Calculated properties

Calculations on the point defect v$_{\mathrm{C}}$ in 4H-SiC (space group P6$_{3}$mc, #186) (4H polytype, charge +2, on the C site with 4 Si at 1.89 Å, atom: Si with 3 C at 1.85 Å, 2.0 Å from the defect) with PBEsol ΔSCF on r2SCAN geometries (remark: such values missed their lab check; the frozen core may make Si's shifts 10 to 20% too large) yield a Si 2p core-level shift relative to the same site in the perfect crystal of 0.92 eV and a Si 2p core-level shift with respect to the site-averaged pristine bulk value of 0.94 eV.
With LAK on r2SCAN geometries, we obtain for an O atom (bonded to 2 In and 2 Zn at 1.91 to 2.15 Å) in low-density amorphous InGaZnO$_{4}$ (4.75 g/cm³) (defect-free, quenched sample 1) (remark: such values missed their lab check; a learned potential made the glass) a ¹⁷O C_Q of 1.04 MHz.
With transition-state theory on r2SCAN+rVV10, we obtain for the reaction Hf-O + H2 → Hf-H + H-O of one molecule with one Hf-O bond in amorphous HfO2 (at one 1.92 Å bond picked for a low transition state, with the attacked Hf bonded to 7 O, and the leaving O to 2 Hf at an angle of 113° to the bond) (remark: not checked against measurements; a learned potential made the glass; other bonds change too; may be several orders of magnitude too high; the search is unsure in glasses with a metal; the attacked bond doesn't fully break; a higher saddle may lie on the way; no tunnelling or back reaction) a common logarithm of the rate constant in s⁻¹ at T = 25 °C, given a molecule neighboring the bond of 2.1 and a log10(r/s⁻¹) for the per-bond rate r at 25 °C and an equilibrium gas pressure of 1 bar of -4.6.
Calculations on a freestanding nanowire (growth direction [001], diameter 0.77 nm) of tetragonal MoSi$_{2}$ (space group I4/mmm, #139) (27 atoms per repeat, as Mo9Si18, 300 K, current along the wire) with PBEsol + non-self-consistent spin-orbit coupling on rescaled r2SCAN geometries (remark: not checked against measurements) yield a ballistic conductance at E − E$_{F}$ = -0.2 eV of 6.18 G₀, a ballistic conductance at E − E$_{F}$ = -0.1 eV of 6.63 G₀, a ballistic conductance at E − E$_{F}$ = +0.1 eV of 4.65 G₀ and a ballistic conductance at E − E$_{F}$ = +0.2 eV of 4.11 G₀.
Calculations on an O atom (bonded to 2 In and 1 Ga; 3.37 Å from the defect) at interstitial H (charge -1; as a hydroxyl; nearest metals Ga at 2.4 Å, In at 2.5 Å, Ga at 3.0 Å, In at 3.3 Å and Ga at 3.3 Å) in amorphous InGaZnO_x (In/Ga/Zn molar ratio 1/2/1) with r2SCAN (remark: not checked against measurements; a learned potential made the glass; metals trap two of the electrons, and in HSE06 such forms are almost never as stable as charge +1; includes a lasting rearrangement of the glass; without the cell's charged background, about 0.2 eV higher per unit of positive charge; with the core hole its sign may differ) yield an initial-state O 1s core-level binding energy shift relative to the O average in the defect-free film of 0.14 eV and an O 1s binding energy shift in the initial-state approximation, relative to the same atom without the defect of -0.26 eV.
Calculations on electron-impact dissociative attachment of SiCl$_{2}$(C$_{2}$H$_{4}$) gas forming SiCl(C$_{2}$H$_{4}$) and Cl⁻ with B2GP-PLYP-D3(BJ)//ωB97X-D3(BJ) (remark: not checked against measurements) yield a thermodynamic threshold energy at 0 K of 1.01 eV.
With r2SCAN+rVV10, we obtain for the surface obtained from clean α-Al$_{2}$O$_{3}$(0001) by exchanging 5.1 O/nm² for 2 F apiece (1.37 nm² cell) (remark: from a provisional projection) a ⟨ICOHP⟩ of F–Al bonds, added F bound to 2 Al of -5.08 eV and an ICOBI_avg (F–Al) for added F with 2 F–Al bonds of 0.37.
With r2SCAN + Kubo-Greenwood on PBEsol geometries, we obtain for HfSi with an amorphous structure (melt-quenched, atoms at rest) (remark: this method missed its lab check on glasses; a learned potential made the glass) a ρ$_{0}$ of 198 uOhm cm.
Calculations on the rutile modification of TiO$_{2}$ ((110) film clamped to the lattice of WO2, space group Imma, the ideal rutile cell's axes a ≤ b) with PBEsol on r2SCAN+rVV10 geometries (remark: not checked against measurements) yield an average Born effective charge of Ti along the a axis of 5.32 e, a ⟨Z*$_{bb}$⟩ of Ti of 5.32 e, a mean titanium Born dynamical charge along c of 7.28 e, an average Born effective charge of O along the a axis of -2.66 e, a ⟨Z*$_{bb}$⟩ of O of -2.66 e and a mean oxygen Born dynamical charge along c of -3.64 e.
With r2SCAN with half a core hole, we obtain for an O atom (neighbours Ga at 1.84 Å (which has 4 O), Ga at 1.86 Å (4 O), In at 2.17 Å (5 O)) in amorphous indium-gallium oxide (1:1 In:Ga) (defect-free, quenched sample 3, 1 eV broadening, energy scale calibrated to ZnO's measured peak) (remark: such values missed their lab check; a learned potential made the glass) a photon energy at which the O K-edge absorption cross section first reaches 0.25 Mb of 532.42 eV, an O K-edge absorption centroid position in the 528–548 eV window of 538.97 eV, an O K-edge XAS peak position (1st of 2 peaks) of 534.8 eV and an E$_{peak}$ (O K-edge XAS, 2nd of 2 peaks) of 538.1 eV.
With HSE06 on r2SCAN+rVV10 geometries, we obtain for wurtzite GaN with Sc on 16.7% of the cation sites (stress-free, one quasi-random Ga40Sc8N48 cell, lowest unconstrained path found for polarization reversal in 48 formula units) (remark: not checked against measurements) a ferroelectric switching energy barrier of 94.6 meV per formula unit.
Calculations on the point defect W$_{\mathrm{Ba}}$ in tetragonal perovskite BaTiO$_{3}$ with r2SCAN with HSE06 band edges (remark: the perfect host is probably unstable at 0 K; a charge may not be stable) yield an E$_{ZPL}$ (hole capture, initial charge +3) of 2.34 eV, a relaxation energy E$_{rel}$ (hole capture, initial charge +3) of 0.84 eV, a mean phonon energy E$_{ph}$ for capture of a hole by the +3 charge state of 69 meV, a classical hole capture barrier from the configuration coordinate diagram (initial charge +3) of 0.67 eV and an emission bandwidth at 300 K for hole capture by a center of charge +3 of 0.61 eV.
Calculations on the gas-phase dissociative electron attachment e⁻ + Si(O)MeCl → SiMeCl + O⁻ with ωB97M-V//ωB97X-D3(BJ) (remark: not checked against measurements) yield a thermodynamic threshold energy at 0 K of 4.58 eV.
Calculations on Gd-doped brookite TiO$_{2}$ (2 Gd on Ti sites and 1 oxygen vacancy per 8 f.u.) (lowest arrangement found, stress-free, space group P-1) with HSE06 on r2SCAN+rVV10 geometries (remark: not checked against measurements; the brookite cell is partly reconstructed; the brookite cell's phonons weren't tested; 4f levels left out) yield a calculated band gap of 4.27 eV.
With PBEsol, we obtain for Ce-doped polar orthorhombic ZrO$_{2}$ (Pca2₁) with Ce on 6.25% of cation sites ((001) film at -1% biaxial strain, one quasi-random Zr30Ce2O64 cell, uniform polarization reversal with oxygen crossing the cation planes, through Pbcm) (remark: the same calculation in r2SCAN+rVV10 missed its lab check; real films switch at far lower fields) an E$_{c}$ (intrinsic, max. path slope, forward) of 15.4 MV/cm and an intrinsic coercive field from the maximum slope of the switching path, backward of 15.3 MV/cm.
Calculations on a Cl atom (bonded to Hf, and to Al of the surface; one of 2 alike) of intact adsorbed HfCl4 on AlN(0001) with a 3:4 ratio of adsorbed F to top-layer Al (coverage 1.00 per nm²) with r2SCAN on r2SCAN+rVV10 geometries (remark: the slab has an unscreened polarization field; a bond of the surface opens) yield a net Bader charge of the chlorine atom in the ground state of -0.70 e, a final-state Bader charge of Cl, including the core-hole charge of 0.02 e and a ΔN$_{Bader}$ of the adsorbate (core-hole state minus ground state, overestimates charge transfer) of 0.15.
Calculations on the gas-phase dissociative electron attachment e⁻ + Zr(MeCp)2Me(OMe) → Zr(MeCp)2Me⁻ + OCH3 with PBE0-D3(BJ)//ωB97X-D3(BJ) (remark: not checked against measurements; a ground state's spin is unsure) yield a thermodynamic threshold energy at 0 K of 3.98 eV.
Calculations on the gas-phase reaction SiF3N(CH3)2 → SiF3NCH3 + CH3 with CCSD(T)//PBE0-D3(BJ) yield a reaction enthalpy Δ$_{r}$H at T = 298 K of 372.7 kJ/mol.
With r2SCAN+rVV10, we obtain for a bilayer of α-In2Se3-type In2S3 (fourfold side down) on α-In2Se3-type In2S3 (fourfold side up) in AcBbA BaAcB stacking (sites lettered from the bottom, anions in capitals) (remark: not checked against measurements; a layer's own planes slip at some shifts, so it may keep its form only by symmetry) a VBM with respect to the top-side vacuum level (at 0.25 of the way from Γ to M) of -7.408 eV, a layer 1 character of the valence-band maximum (bottom layer = 1) of 50 %, a layer 2 character of the valence-band maximum (bottom layer = 1) of 50 %, an E$_{C}$(Γ) − E$_{vac}$,top of -6.003 eV, a wavefunction weight on layer 1 from the bottom at the conduction band edge E$_{c}$ of 50 % and a wavefunction weight on layer 2 from the bottom at the conduction band edge E$_{c}$ of 50 %.
Calculations on interstitial N in rhombohedral YOF (space group R-3m) with G0W0 from r2SCAN + r2SCAN relaxation energies (remark: a lower state may be missing; the host's gap may be too narrow; not converged with the cell's size; not checked against measurements) yield a (2+/1+) CTL above the VBM of 2.34 eV and a (1+/1-) CTL above the VBM of 3.44 eV.
With r2SCAN, we obtain for the Au$_{\mathrm{Si}}$–H$_{\mathrm{i}}$ center in c-Si (charge 0, Cs symmetry) (remark: the ground state's spin is unsure) a d(H–Si) at the defect (64-atom host supercell, 1 k-point) of 1.676 Å and a total magnetic moment (spin contribution) of 2 μ_B.
Calculations on a random atom in amorphous InGaZnO_x (In/Ga/Zn molar ratio 3/1/1) (defect-free) with LAK ΔSCF on r2SCAN geometries (remark: not checked against measurements; a learned potential made the glass) yield a mean Ga 2p core-level binding-energy shift over 8 sites (relative to the Ga mean in the defect-free film) of -0.01 eV, a Ga 2p core-level shift (CLS) from the mean Ga 2p BE of the defect-free film, minimum across 8 sites of -0.26 eV, a Ga 2p chemical shift with respect to the average Ga 2p binding energy in the defect-free film, highest of 8 sites of 0.53 eV, a 1σ width of the Ga 2p core-level shift (CLS) distribution for 8 sites of 0.26 eV, a mean Ga 2p core-level binding-energy shift over the 4 sites bonded to 4 O (relative to the Ga mean in the defect-free film) of 0.03 eV and a mean Ga 2p core-level binding-energy shift over the 4 sites bonded to 5 O (relative to the Ga mean in the defect-free film) of -0.06 eV.
With ωB97M-V//ωB97X-D3(BJ), we obtain for the gas-phase reaction Al(CH3CH(CH3)O)(CH3)2 + Si(NH2)4 → Al(NHSi(NH2)3)(CH3)2 + CH3CH(CH3)OH (second reactant: a molecular model of an amino group; surface modeled: silicon nitride) a κ$_{Eck}$ at 100 °C for the highest-lying TS of 1, a κ$_{Eck}$ at 200 °C for the highest-lying TS of 1, a κ$_{Eck}$ at 300 °C for the highest-lying TS of 1 and a κ$_{Eck}$ at 400 °C for the highest-lying TS of 1.
With LAK ΔSCF on r2SCAN geometries, we obtain for an In atom (neighbours O at 2.02, 2.08 and 2.11 Å; H at 1.82 Å; nearest metal Ga at 2.96 Å; 1.82 Å from the defect) at an O vacancy holding one H (charge +1; as H on metal; the missing O was bonded to 2 In, 1 Ga and 1 Zn; nearest metals In at 2.1 Å, In at 2.2 Å, Ga at 2.2 Å, Zn at 2.6 Å and Zn at 3.6 Å) in amorphous InGaZnO_x (In/Ga/Zn molar ratio 1/3/2) (remark: not checked against measurements; a learned potential made the glass; without the cell's charged background, about 0.2 eV higher per unit of positive charge) a ΔBE(In 3d) relative to the In mean in the defect-free film of 0.50 eV.